Computed values

- gas-phase dissociative electron attachment e⁻ + Te(OH)(OMe) → Te(OH)⁻ + OCH3: ωB97M-V//ωB97X-D3(BJ) (remark: not checked against measurements) thermochemical threshold energy at 0 K 0.51 eV
- bixbyite In2O3, W on the In site, C2 site of the In sublattice, net charge +3: GGA-PBEsol distance from W to O (the 4 nearest O) 1.88 Å, stretching force constant between W and O (the 4 nearest O) 15.6 eV/Å², distance from W to O (the 5th to 6th nearest O) 2.11 Å, stretching force constant between W and O (the 5th to 6th nearest O) 2.3 eV/Å²
- the reaction MoCp2* + O* → Mo(cyclo[CCHCHCHCH])(Cp)* + OH* on Mo(110): optB88-vdW//rev-vdW-DF2 (remark: this method puts whole depositions too far uphill) reaction energy (each species adsorbed separately) 0.47 eV
- overlayer of N atoms on C49-TiSi2(021) (Si termination, a < c < b), A = 1.36 nm²: RPBE//rev-vdW-DF2 (remark: not checked against measurements) mean formation energy per adsorbate (0.7 per nm², against N2(g)) -0.86 eV, mean formation energy per adsorbate (2.2 per nm², against N2(g)) -0.85 eV, mean formation energy per adsorbate (3.7 per nm², against N2(g)) -0.84 eV, mean formation energy per adsorbate (5.9 per nm², against N2(g)) -0.67 eV